Within r2SCAN, Hf$_{2}$CuGa$_{3}$ [Cm] is found to have an electron occupation of the 5d subshell per hafnium atom of 3.1, a normalized first moment of the occupied Hf 5d projected density of states about E$_{F}$ of -2.28 eV, an electron occupation of the 3d subshell per copper atom of 9.6, a normalized first moment of the occupied Cu 3d projected density of states about E$_{F}$ of -3.70 eV, an electron occupation of the 4s subshell per gallium atom of 1.0 and a normalized first moment of the occupied Ga 4s projected density of states about E$_{F}$ of -7.39 eV.

Within r2SCAN, Tl2Ni(CN)4 [P21/c] is found to have an electron occupation of the 6s subshell per thallium atom of 1.9, a band center ε_6s − E$_{VBM}$ of occupied Tl states of -2.98 eV, an electron occupation of the 6p subshell per thallium atom of 0.6, a band center ε_6p − E$_{VBM}$ of occupied Tl states of -3.51 eV, an electron occupation of the 3d subshell per nickel atom of 8.6 and a band center ε_3d − E$_{VBM}$ of occupied Ni states of -1.78 eV.

Within r2SCAN, La2Ir4SnGe3 [P-4m2] is found to have an electron occupation of the 5s subshell per tin atom of 1.3, a normalized first moment of the occupied Sn 5s projected density of states about E$_{F}$ of -8.18 eV, an electron occupation of the 5p subshell per tin atom of 2.5, a normalized first moment of the occupied Sn 5p projected density of states about E$_{F}$ of -3.90 eV, an electron occupation of the 4s subshell per germanium atom of 1.4 and a normalized first moment of the occupied Ge 4s projected density of states about E$_{F}$ of -9.38 eV.

SrAuGa$_{4}$ [Cmcm] was studied in r2SCAN, where its electron occupation of the 5d subshell per gold atom equals 9.5, its normalized first moment of the occupied Au 5d projected density of states about E$_{F}$ equals -5.65 eV, its electron occupation of the 4s subshell per gallium atom equals 1.3, its normalized first moment of the occupied Ga 4s projected density of states about E$_{F}$ equals -6.00 eV, its electron occupation of the 4p subshell per gallium atom equals 2.2 and its normalized first moment of the occupied Ga 4p projected density of states about E$_{F}$ equals -3.32 eV.

Within r2SCAN, Co7NiSi16 [Fm-3m] is found to have an electron occupation of the 3d subshell per cobalt atom of 8.1, a normalized first moment of the occupied Co 3d projected density of states about E$_{F}$ of -2.31 eV, an electron occupation of the 3d subshell per nickel atom of 8.9, a normalized first moment of the occupied Ni 3d projected density of states about E$_{F}$ of -3.21 eV, an electron occupation of the 3p subshell per silicon atom of 2.8 and a normalized first moment of the occupied Si 3p projected density of states about E$_{F}$ of -4.65 eV.

CsNaPdBi2 [Cmcm] was studied in r2SCAN+rVV10, where its electron occupation of the 5p subshell per cesium atom equals 6.0, its band center ε_5p − E$_{VBM}$ of occupied Cs states equals -9.30 eV, its electron occupation of the 4d subshell per palladium atom equals 9.4, its band center ε_4d − E$_{VBM}$ of occupied Pd states equals -2.32 eV, its electron occupation of the 6s subshell per bismuth atom equals 1.8 and its band center ε_6s − E$_{VBM}$ of occupied Bi states equals -10.51 eV.

GdCuO$_{3}$ [Pnma] was studied in r2SCAN, where its electron occupation of the 2p subshell per oxygen atom equals 4.9 and its band center ε_2p − E$_{VBM}$ of occupied O states equals -2.43 eV.

Within r2SCAN+U+rVV10, CH$_{10}$Cl$_{3}$MnNO$_{2}$ [P2$_{1}$/c] is found to have an electron occupation of the 2p subshell per nitrogen atom of 3.7, a band center ε_2p − E$_{VBM}$ of occupied N states of -7.77 eV, an electron occupation of the 1s subshell per hydrogen atom of 0.5, a band center ε_1s − E$_{VBM}$ of occupied H states of -6.50 eV, an electron occupation of the 3d subshell per manganese atom of 5.2 and a band center ε_3d − E$_{VBM}$ of occupied Mn states of -2.20 eV.

Within r2SCAN, V$_{2}$RuIr$_{5}$ [Amm2] is found to have an electron occupation of the 3d subshell per vanadium atom of 3.9, a normalized first moment of the occupied V 3d projected density of states about E$_{F}$ of -2.26 eV, an electron occupation of the 4d subshell per ruthenium atom of 7.2, a normalized first moment of the occupied Ru 4d projected density of states about E$_{F}$ of -2.94 eV, an electron occupation of the 5d subshell per iridium atom of 7.8 and a normalized first moment of the occupied Ir 5d projected density of states about E$_{F}$ of -3.73 eV.

C$_{10}$H$_{6}$Ag$_{2}$N$_{10}$O$_{6}$ [C2/c] was studied in r2SCAN+rVV10, where its electron occupation of the 4d subshell per silver atom equals 9.8, its band center ε_4d − E$_{VBM}$ of occupied Ag states equals -2.11 eV, its electron occupation of the 2p subshell per carbon atom equals 2.3, its band center ε_2p − E$_{VBM}$ of occupied C states equals -6.40 eV, its electron occupation of the 2p subshell per oxygen atom equals 4.5 and its band center ε_2p − E$_{VBM}$ of occupied O states equals -3.97 eV.

Within r2SCAN+rVV10, Cu$_{3}$NbTe$_{3}$S [R3m] is found to have an electron occupation of the 3d subshell per copper atom of 9.7, a band center ε_3d − E$_{VBM}$ of occupied Cu states of -2.67 eV, an electron occupation of the 4d subshell per niobium atom of 4.3, a band center ε_4d − E$_{VBM}$ of occupied Nb states of -3.06 eV, an electron occupation of the 5s subshell per tellurium atom of 1.8 and a band center ε_5s − E$_{VBM}$ of occupied Te states of -11.47 eV.

Within r2SCAN, KGaTi$_{2}$O$_{6}$ [C2/c] is found to have an electron occupation of the 3p subshell per potassium atom of 6.0, a band center ε_3p − E$_{VBM}$ of occupied K states of -10.78 eV, an electron occupation of the 4s subshell per gallium atom of 0.4, a band center ε_4s − E$_{VBM}$ of occupied Ga states of -5.11 eV, an electron occupation of the 4p subshell per gallium atom of 0.7 and a band center ε_4p − E$_{VBM}$ of occupied Ga states of -2.92 eV.

Within r2SCAN, La$_{2}$MnPt$_{4}$Sn$_{3}$ [P-4m2] is found to have an electron occupation of the 5d subshell per lanthanum atom of 2.1, a normalized first moment of the occupied La 5d projected density of states about E$_{F}$ of -2.41 eV, an electron occupation of the 4f subshell per lanthanum atom of 0.2, a normalized first moment of the occupied La 4f projected density of states about E$_{F}$ of -1.92 eV, an electron occupation of the 3d subshell per manganese atom of 5.4 and a normalized first moment of the occupied Mn 3d projected density of states about E$_{F}$ of -3.40 eV.

Within r2SCAN, URhGa5 [P4/mmm] is found to have an electron occupation of the 4s subshell per gallium atom of 1.0, a normalized first moment of the occupied Ga 4s projected density of states about E$_{F}$ of -6.44 eV, an electron occupation of the 4p subshell per gallium atom of 1.8 and a normalized first moment of the occupied Ga 4p projected density of states about E$_{F}$ of -3.38 eV.

Li$_{3}$Nb$_{6}$O$_{11}$ [P-3m1] was studied in r2SCAN, where its electron occupation of the 4d subshell per niobium atom equals 3.2, its normalized first moment of the occupied Nb 4d projected density of states about E$_{F}$ equals -3.94 eV, its electron occupation of the 2p subshell per oxygen atom equals 4.9 and its normalized first moment of the occupied O 2p projected density of states about E$_{F}$ equals -4.98 eV.

Within r2SCAN, Au$_{3}$Cd$_{5}$ [I4/mcm] is found to have an electron occupation of the 5d subshell per gold atom of 9.8, a normalized first moment of the occupied Au 5d projected density of states about E$_{F}$ of -4.91 eV, an electron occupation of the 4d subshell per cadmium atom of 10 and a normalized first moment of the occupied Cd 4d projected density of states about E$_{F}$ of -9.43 eV.

Within r2SCAN, HgPu$_{2}$O$_{2}$ [I4/mmm] is found to have an electron occupation of the 2p subshell per oxygen atom of 4.7 and a normalized first moment of the occupied O 2p projected density of states about E$_{F}$ of -5.32 eV.

Within r2SCAN, Sr$_{5}$In$_{9}$ [R-3m] is found to have an electron occupation of the 5s subshell per indium atom of 1.3, a normalized first moment of the occupied In 5s projected density of states about E$_{F}$ of -5.36 eV, an electron occupation of the 5p subshell per indium atom of 2.5 and a normalized first moment of the occupied In 5p projected density of states about E$_{F}$ of -2.43 eV.

Within r2SCAN, Ca2Mg2Zn15 [R-3m] is found to have an electron occupation of the 3d subshell per zinc atom of 10 and a normalized first moment of the occupied Zn 3d projected density of states about E$_{F}$ of -7.71 eV.

Within r2SCAN, KEu4F10 [I4/m] is found to have an electron occupation of the 2p subshell per fluorine atom of 5.6 and a normalized first moment of the occupied F 2p projected density of states about E$_{F}$ of -6.72 eV.

Li$_{2}$PbPaCl$_{8}$ [P-1] was studied in r2SCAN+rVV10, where its electron occupation of the 6s subshell per lead atom equals 2.0, its band center ε_6s − E$_{VBM}$ of occupied Pb states equals -7.93 eV, its electron occupation of the 6p subshell per lead atom equals 1.2, its electron occupation of the 6d subshell per protactinium atom equals 2.1, its electron occupation of the 5f subshell per protactinium atom equals 1.8 and its band center ε_5f − E$_{VBM}$ of occupied Pa states equals -1.56 eV.

TiIrCuZn [I-4m2] was studied in r2SCAN, where its electron occupation of the 3d subshell per zinc atom equals 9.9 and its normalized first moment of the occupied Zn 3d projected density of states about E$_{F}$ equals -7.56 eV.

Within r2SCAN, Sr$_{3}$MoO$_{6}$ [P2$_{1}$/c] is found to have an electron occupation of the 4d subshell per molybdenum atom of 3.3, a band center ε_4d − E$_{VBM}$ of occupied Mo states of -3.82 eV, an electron occupation of the 2p subshell per oxygen atom of 5.1 and a band center ε_2p − E$_{VBM}$ of occupied O states of -1.65 eV.

LaAsSe [I4/mmm] was studied in r2SCAN+rVV10, where its electron occupation of the 5d subshell per lanthanum atom equals 1.9, its electron occupation of the 4f subshell per lanthanum atom equals 0.2, its normalized first moment of the occupied La 4f projected density of states about E$_{F}$ equals -1.42 eV, its electron occupation of the 4s subshell per arsenic atom equals 1.7, its normalized first moment of the occupied As 4s projected density of states about E$_{F}$ equals -10.07 eV and its electron occupation of the 4p subshell per arsenic atom equals 3.4.

YZr2P3 [Immm] was studied in r2SCAN, where its electron occupation of the 4d subshell per yttrium atom equals 2.2, its electron occupation of the 4d subshell per zirconium atom equals 3.0, its normalized first moment of the occupied Zr 4d projected density of states about E$_{F}$ equals -3.43 eV, its electron occupation of the 3p subshell per phosphorus atom equals 3.9 and its normalized first moment of the occupied P 3p projected density of states about E$_{F}$ equals -3.75 eV.

Within r2SCAN, Co$_{2}$PdPt [Cmmm] is found to have an electron occupation of the 3d subshell per cobalt atom of 7.6, a normalized first moment of the occupied Co 3d projected density of states about E$_{F}$ of -2.73 eV, an electron occupation of the 4d subshell per palladium atom of 9.3, a normalized first moment of the occupied Pd 4d projected density of states about E$_{F}$ of -3.46 eV, an electron occupation of the 5d subshell per platinum atom of 9.0 and a normalized first moment of the occupied Pt 5d projected density of states about E$_{F}$ of -3.81 eV.

Y$_{3}$IrAl$_{3}$SnGe [P-6] was studied in r2SCAN, where its electron occupation of the 4d subshell per yttrium atom equals 2.2, its normalized first moment of the occupied Y 4d projected density of states about E$_{F}$ equals -2.75 eV, its electron occupation of the 5d subshell per iridium atom equals 8.1, its normalized first moment of the occupied Ir 5d projected density of states about E$_{F}$ equals -3.24 eV, its electron occupation of the 3p subshell per aluminum atom equals 2.2 and its normalized first moment of the occupied Al 3p projected density of states about E$_{F}$ equals -3.72 eV.

PdAg$_{2}$Au$_{3}$ [P2$_{1}$/m] was studied in r2SCAN, where its electron occupation of the 4d subshell per palladium atom equals 9.5, its normalized first moment of the occupied Pd 4d projected density of states about E$_{F}$ equals -2.16 eV, its electron occupation of the 4d subshell per silver atom equals 9.9, its normalized first moment of the occupied Ag 4d projected density of states about E$_{F}$ equals -4.52 eV, its electron occupation of the 5d subshell per gold atom equals 9.8 and its normalized first moment of the occupied Au 5d projected density of states about E$_{F}$ equals -4.24 eV.

Cs$_{2}$MnVBr$_{6}$ [Fm-3m] was studied in r2SCAN+U+rVV10, where its electron occupation of the 4p subshell per bromine atom equals 5.6 and its band center ε_4p − E$_{VBM}$ of occupied Br states equals -2.53 eV.

RbNaHfF$_{6}$ [P-31c] was studied in r2SCAN, where its electron occupation of the 4p subshell per rubidium atom equals 6.0, its band center ε_4p − E$_{VBM}$ of occupied Rb states equals -5.87 eV, its electron occupation of the 5d subshell per hafnium atom equals 1.5, its band center ε_5d − E$_{VBM}$ of occupied Hf states equals -1.83 eV, its electron occupation of the 2p subshell per fluorine atom equals 5.6 and its band center ε_2p − E$_{VBM}$ of occupied F states equals -0.84 eV.

Within r2SCAN, Sc6Sb2TeSe3 [C2/m] is found to have an electron occupation of the 3d subshell per scandium atom of 1.9, a normalized first moment of the occupied Sc 3d projected density of states about E$_{F}$ of -2.94 eV, an electron occupation of the 5s subshell per antimony atom of 1.6, a normalized first moment of the occupied Sb 5s projected density of states about E$_{F}$ of -10.03 eV, an electron occupation of the 5p subshell per antimony atom of 4.0 and a normalized first moment of the occupied Sb 5p projected density of states about E$_{F}$ of -3.04 eV.

Within r2SCAN+rVV10, P$_{2}$Se$_{7}$ [P-1] is found to have an electron occupation of the 3p subshell per phosphorus atom of 3.0, an electron occupation of the 4p subshell per selenium atom of 4.2 and a band center ε_4p − E$_{VBM}$ of occupied Se states of -2.70 eV.